We ran Boltzmann equation in PET-MAD, on a structure that the potential relaxed and DFT didn't on Rb$_{3}$MoO$_{4}$F (#160) (temperature: 200) and found that its share of the lattice thermal conductivity that is tunnelling between modes at 200 K by the Boltzmann equation in a learned potential is 20 %, its share of the heat-carrying phonons' scattering that is by four-phonon collisions at 200 K by the Boltzmann equation in a learned potential is 26 % and its free path beyond which half of the heat is carried at 200 K by the Boltzmann equation in a learned potential is 5.9 nm. We ran Boltzmann equation in PET-MAD, on a structure that the potential relaxed and DFT didn't on BiScS$_{3}$ (#62) (temperature: 200) and found that its share of the lattice thermal conductivity that is tunnelling between modes at 200 K by the Boltzmann equation in a learned potential is 30 %, its share of the heat-carrying phonons' scattering that is by four-phonon collisions at 200 K by the Boltzmann equation in a learned potential is 12 % and its free path beyond which half of the heat is carried at 200 K by the Boltzmann equation in a learned potential is 2.5 nm.